Calculated properties

- ZnO, complex formed by Na incorporated on the Zn sublattice and F incorporated on the O sublattice, Cs geometry, charge q = 0: PBEsol at r²SCAN's lattice mean Na–O distance (defect Na to 3 O neighbours) 2.182 Å, mean F–Zn distance (defect F to 3 Zn neighbours) 2.118 Å